1. RbLaS2 (space group R-3m), +1.6% uniaxial strain along [0001], other dimensions held: r²SCAN directionally averaged hole effective mass (harmonic mean) 0.754 m0
2. BeZn2S2Te (space group Imm2): PBEsol+D3 directionally averaged hole effective mass (harmonic mean) 0.467 m0